DFT results

According to r²SCAN+U, Fe2O3(OH) [P1] has a volume of 11.1 Å³ per atom.
At the r²SCAN level, LaBC5 [C2] shows a volume of 11.6 Å³ per atom.
According to r²SCAN+rVV10, dibarium ferrite (Ba₂Fe₂O₅) [C2] has a volume of 15.8 Å³ per atom.
According to r²SCAN, the lanthanum tungsten carbide La₂W₂C₃ [C2/m] has a volume of 16.8 Å³ per atom.